Simulation summary

crystal & symmetry & functional & energy of formation [eV/atom] \\
\hline
In2 Pd2 Sr1 & C2/m, no. 12 & r2SCAN & -0.65 \\
Ba1 Cr2 Cu1 O8 & P-1, no. 2 & r2SCAN & -1.98 \\
PrBiO2Cl2 & P4mm & r2SCAN & -2.40 \\
Na3 Sc3 Se8 Te1 & R-3m, no. 166 & r2SCAN+rVV10 & -1.48 \\
F7 Ni2 Rb2 Tl1 & I4/mmm, no. 139 & r2SCAN+U & -2.51 \\
Ca2 Cu1 Ga7 & P-4m2, no. 115 & r2SCAN & -0.42 \\
Mn1 Ni2 O6 Sb1 & P1, no. 1 & r2SCAN+U & -1.57 \\
Na2PbMnBr8 & P2/m & r2SCAN+U+rVV10 & -1.09 \\
Ba4SnGe & C2/c & r2SCAN & -0.62 \\
CaY2CuAu2In3 & Amm2 & r2SCAN & -0.73 \\
Cu2 Mn1 S3 & C2/m, no. 12 & r2SCAN & -0.50 \\
Co1 Cu2 Sc3 & Cmmm, no. 65 & r2SCAN & -0.28 \\